Compound; System; Functional; Remark; Energy relative to AbC AbbA stacking [meV per unit cell]; Perpendicular distance between facing atomic planes of neighbouring layers [Å]; Electrostatic potential of the top vacuum region relative to the bottom one [mV]
a bilayer of GaSe-type Ga2SSe (S-Ga-Ga-Se from the bottom) on SnS2 with its upper layer shifted 1/6 of the cell's long diagonal from AbC CaaC stacking; sites lettered from the bottom, anions in capitals, strained to a common lattice, AbC AbbA is at 1/3; r2SCAN+rVV10; not checked against measurements; 44.85; 3.511; 235.5
bilayer of GaSe-type Ga2SSe (Se-Ga-Ga-S from the bottom) on PtSe2 with its upper layer shifted 5/12 of the cell's long diagonal from AbC CaaC stacking; sites lettered bottom to top, anions in capitals, strained to a common lattice, AbC AbbA at 1/3; r2SCAN+rVV10; not checked against measurements; 7.80; 3.280; -58.9